La3PS2 in Immm by r2SCAN+rVV10 -> lanthanum 5d occupation number per atom 2.0, lanthanum 4f occupation number per atom 0.2, occupied La 4f band center relative to the Fermi level -2.50 eV, phosphorus 3p occupation number per atom 3.7, occupied P 3p band center relative to the Fermi level -2.73 eV, sulfur 3p occupation number per atom 4.5
intermetallic CuAg4 in P4/nmm, No. 129 by r2SCAN meta-GGA -> copper 3d occupation number per atom 9.8, occupied Cu 3d band center relative to the Fermi level -2.81 eV, silver 4d occupation number per atom 9.9, occupied Ag 4d band center relative to the Fermi level -4.80 eV
palladium gold telluride Pd4AuTe in Cmmm, No. 65 by r2SCAN meta-GGA -> tellurium 5p occupation number per atom 3.9, occupied Te 5p band center relative to the Fermi level -5.07 eV
magnesium iron ruthenium phosphide MgFe3Ru3P4 in P-6m2, No. 187 by r2SCAN meta-GGA -> iron 3d occupation number per atom 6.9, occupied Fe 3d band center relative to the Fermi level -2.48 eV, ruthenium 4d occupation number per atom 7.4, occupied Ru 4d band center relative to the Fermi level -3.08 eV, phosphorus 3p occupation number per atom 3.7, occupied P 3p band center relative to the Fermi level -5.23 eV
intermetallic CaYGa3 in Cmcm, No. 63 by r2SCAN meta-GGA -> yttrium 4d occupation number per atom 1.9, occupied Y 4d band center relative to the Fermi level -1.93 eV, gallium 4s occupation number per atom 1.1, occupied Ga 4s band center relative to the Fermi level -6.64 eV, gallium 4p occupation number per atom 2.6, occupied Ga 4p band center relative to the Fermi level -2.34 eV
intermetallic MgAu4Al in C2/m, No. 12 by r2SCAN meta-GGA -> gold 5d occupation number per atom 9.7, occupied Au 5d band center relative to the Fermi level -4.94 eV, aluminum 3p occupation number per atom 2.6, occupied Al 3p band center relative to the Fermi level -4.61 eV
Cs2GeO2 in P-1, No. 2 by r2SCAN+rVV10 -> oxygen 2p occupation number per atom 5.1, centroid of the occupied O 2p PDOS (E_VBM = 0) -3.10 eV
sodium ferrate in Cmcm, No. 63 by r2SCAN+U -> iron 3d occupation number per atom 5.7, centroid of the occupied Fe 3d PDOS (E_VBM = 0) -5.07 eV, oxygen 2p occupation number per atom 4.8, centroid of the occupied O 2p PDOS (E_VBM = 0) -2.46 eV
intermetallic Cr2Pd9Cu in P4/mmm, No. 123 by r2SCAN meta-GGA -> chromium 3d occupation number per atom 4.8, occupied Cr 3d band center relative to the Fermi level -1.82 eV, palladium 4d occupation number per atom 9.3, occupied Pd 4d band center relative to the Fermi level -2.76 eV, copper 3d occupation number per atom 9.8, occupied Cu 3d band center relative to the Fermi level -2.00 eV
Li2EuSiO4 in P3121, No. 152 by r2SCAN meta-GGA -> oxygen 2p occupation number per atom 5.1, centroid of the occupied O 2p PDOS (E_VBM = 0) -6.44 eV
intermetallic Ba3PdGa3 in Cmcm, No. 63 by r2SCAN meta-GGA -> gallium 4p occupation number per atom 2.7, occupied Ga 4p band center relative to the Fermi level -1.99 eV
Pd8Au2B in Imm2 by r2SCAN meta-GGA -> palladium 4d occupation number per atom 9.3, occupied Pd 4d band center relative to the Fermi level -2.40 eV, gold 5d occupation number per atom 9.7, occupied Au 5d band center relative to the Fermi level -3.91 eV, boron 2p occupation number per atom 2.2, occupied B 2p band center relative to the Fermi level -4.72 eV